| formula | symmetry | case | theory | result |
|---|---|---|---|---|
| monoclinic Ti₃TaSi₈ | Cm | +2.4% axial strain in the [010] direction | DFT-PBEsol | maximum first-shell Ta–neighbour separation r_max 2.844 Å; strain averaged over the two transverse directions -0.648 % |
| monoclinic TaNb₂VO₁₀ | Pm | +2.4% axial strain in the [010] direction | DFT-PBE | maximum first-shell Ta–neighbour separation r_max 2.213 Å; strain averaged over the two transverse directions -0.705 % |
| alumotantite (aluminum tantalate) | - | (010)-plane biaxial strain: -0.5% | DFT-PBEsol | maximum first-shell Ta–neighbour separation r_max 2.077 Å; strain component in the direction normal to (010) 0.415 % |
| TiTaGe2Si2 | F222 | +1.6% biaxial strain in the (001) plane | DFT (LDA) | maximum first-shell Ta–neighbour separation r_max 2.852 Å; strain component in the direction normal to (001) -0.749 % |
| TiTa | Cmmm | - | DFT-PBEsol | maximum first-shell Ta–neighbour separation r_max 2.806 Å |
| monoclinic Ta₂NbSbO₁₀ | Pm | +2% axial strain in the [100] direction | DFT-PBE | maximum first-shell Ta–neighbour separation r_max 2.243 Å; strain averaged over the two transverse directions -0.268 % |
| orthorhombic TaNbAsP | Imm2 | (010)-plane biaxial strain: -1.2% | DFT (r2SCAN) | maximum first-shell Ta–neighbour separation r_max 2.596 Å; strain component in the direction normal to (010) 1.111 % |
| orthorhombic TaWCN | Pmm2 | +3% axial strain in the [001] direction | DFT-PBE | maximum first-shell Ta–neighbour separation r_max 2.286 Å; strain averaged over the two transverse directions -0.617 % |
| orthorhombic Mg₂ScTa | Pmm2 | (001)-plane biaxial strain: +1% | DFT-PBEsol | maximum first-shell Ta–neighbour separation r_max 3.169 Å; strain component in the direction normal to (001) -1.021 % |
| orthorhombic TaNb₅N₆ | Pmm2 | -2% axial strain in the [100] direction | DFT-PBE | maximum first-shell Ta–neighbour separation r_max 2.230 Å; strain averaged over the two transverse directions 0.432 % |
| monoclinic LaTaO₄ (lanthanum tantalate) | P2/c | +1% axial strain in the [001] direction | DFT (r2SCAN) | maximum first-shell Ta–neighbour separation r_max 2.224 Å; strain averaged over the two transverse directions -0.345 % |
| monoclinic LaScTa₂O₈ | Cm | (001)-plane biaxial strain: -0.75% | DFT-PBEsol | maximum first-shell Ta–neighbour separation r_max 2.157 Å; strain component in the direction normal to (001) 0.495 % |
| orthorhombic TaVO₅ | Pmn2₁ | (100)-plane biaxial strain: +1.5% | DFT-PBE | maximum first-shell Ta–neighbour separation r_max 2.222 Å; strain component in the direction normal to (100) -1.142 % |
| TaTi2SnSe8 | P2/m | at 4 GPa | r2SCAN+D3(BJ) | maximum first-shell Ta–neighbour separation r_max 2.577 Å; (V − V_0)/V_0 -8.510 % |
| TaMoSn2S8 | Pmm2 | +1% biaxial strain in the (010) plane | r2SCAN+D3(BJ) | maximum first-shell Ta–neighbour separation r_max 2.481 Å; strain component in the direction normal to (010) -0.451 % |
| orthorhombic ScGaTa₂O₈ | Imm2 | under 7.5 GPa | DFT-PBE | maximum first-shell Ta–neighbour separation r_max 2.065 Å; (V − V_0)/V_0 -3.473 % |
| monoclinic HfTa₃C₄ | C2/m | (100)-plane biaxial strain: -2% | DFT (r2SCAN) | maximum first-shell Ta–neighbour separation r_max 2.229 Å; strain component in the direction normal to (100) 1.296 % |
| orthorhombic Sc₃TaO₇ | C222₁ | - | DFT-PBE | maximum first-shell Ta–neighbour separation r_max 2.045 Å |
| orthorhombic Ta₂O₅ (tantala) | Pmmn | (001)-plane biaxial strain: -1.2% | DFT-PBEsol | maximum first-shell Ta–neighbour separation r_max 2.171 Å; strain component in the direction normal to (001) 0.728 % |
| monoclinic TiTaAl₂ | C2/m | +0.75% axial strain in the [010] direction | DFT (r2SCAN) | maximum first-shell Ta–neighbour separation r_max 2.878 Å |
| monoclinic Li₂TaNbO₆ | C2 | (001)-plane biaxial strain: -0.75% | DFT-PBE | maximum first-shell Ta–neighbour separation r_max 2.050 Å; strain component in the direction normal to (001) -0.383 % |
| orthorhombic TaTiCo₆Al₄ | Pmm2 | (001)-plane biaxial strain: -0.5% | DFT-PBE | maximum first-shell Ta–neighbour separation r_max 2.558 Å; strain component in the direction normal to (001) 0.477 % |
| orthorhombic Ta₃Mo₅ | Pmmm | (010)-plane biaxial strain: +3% | DFT (r2SCAN) | maximum first-shell Ta–neighbour separation r_max 3.304 Å; strain component in the direction normal to (010) -2.858 % |
| monoclinic TaIrO₄ | P2₁/c | under 15 GPa | DFT (r2SCAN) | maximum first-shell Ta–neighbour separation r_max 2.004 Å; (V − V_0)/V_0 -4.400 % |